{"formula": "Ni2Cu3", "sg": "Immm, #71", "case": "+2% (100) biaxial strain", "xc": "DFT (PBEsol)", "magnetic moment per atom [μB/atom]": 0.1}
{"formula": "RuCo6Ni", "sg": "P4/mmm, #123", "xc": "r2SCAN meta-GGA", "magnetic moment per atom [μB/atom]": 1.7}
{"formula": "Fe5Si", "sg": "P-62m, #189", "case": "+1% (0001) biaxial strain", "xc": "PBEsol+SOC", "magnetic moment per atom [μB/atom]": 0.7}
{"formula": "PuO", "sg": "R-3m, #166", "case": "+1.6% uniaxial strain parallel to [1-100]", "xc": "HSE06 hybrid DFT", "remark": "doubtful: the cells may be in different spin or electronic states, so their differences needn't come from the stated change", "magnetic moment per atom [μB/atom]": 0.0}
{"formula": "ZrWCoSi2", "sg": "I-4m2, #119", "case": "+1.5% (001) biaxial strain", "xc": "r2SCAN meta-GGA", "magnetic moment per atom [μB/atom]": 0.4}
{"formula": "Sr2YFeO6", "sg": "Fm-3m, #225", "xc": "r2SCAN meta-GGA", "magnetic moment per atom [μB/atom]": 0.3}
{"formula": "Pt3Ir2PdNi6", "sg": "Pmm2, #25", "xc": "HSE06 hybrid DFT", "remark": "doubtful: the cell isn't fully relaxed", "magnetic moment per atom [μB/atom]": 0.7}
{"formula": "NiAs-type chromium monosulfide", "case": "constrained to the TiS lattice", "xc": "DFT (PBEsol)", "magnetic moment per atom [μB/atom]": 1.3}
{"formula": "Nb5TiC3N3", "sg": "P3m1, #156", "xc": "EV93", "magnetic moment per atom [μB/atom]": 0.1}
{"formula": "Mn3PbGe2", "sg": "P6/mmm", "xc": "DFT (PBEsol)", "magnetic moment per atom [μB/atom]": 1.0}
{"formula": "SrMnIn3", "sg": "Pm-3m, #221", "case": "+1% uniaxial strain parallel to [001]", "xc": "HSE06 hybrid DFT", "magnetic moment per atom [μB/atom]": 0.0}
{"formula": "VAu3", "sg": "Pm-3m", "xc": "DFT-LDA", "magnetic moment per atom [μB/atom]": 0.8}
{"formula": "MnPd", "sg": "P4/mmm", "case": "at 12 GPa", "xc": "rVV10", "remark": "not the ground state", "magnetic moment per atom [μB/atom]": 2.1}
{"formula": "GdCu2P2", "sg": "I4/mmm, #139", "xc": "MVS", "magnetic moment per atom [μB/atom]": 1.4}
{"formula": "FePt3Ni2", "sg": "P1, #1", "case": "P1-type ordering", "xc": "r2SCAN meta-GGA", "magnetic moment per atom [μB/atom]": 1.0}
{"formula": "PtCuF4", "sg": "Immm", "case": "-1.5% uniaxial strain along [100]", "xc": "r2SCAN meta-GGA", "magnetic moment per atom [μB/atom]": 0.1}